Simulation summary

## ordered Rb$_{0.5}$Li$_{0.5}$BH$_{4}$ [Cmc2$_{1}$, no. 36], p-type carriers
HSE06 + spin-orbit coupling results
remark: The holes are so heavy that they may hop rather than move in bands, which the calculation assumes
300 K Seebeck coefficient when doped to 1e+18 carriers per cubic centimeter: 829 μV K⁻¹
300 K Seebeck coefficient when doped to 1e+19 carriers per cubic centimeter: 630 μV K⁻¹
300 K Seebeck coefficient when doped to 1e+20 carriers per cubic centimeter: 432 μV K⁻¹
300 K Seebeck coefficient when doped to 1e+21 carriers per cubic centimeter: 234 μV K⁻¹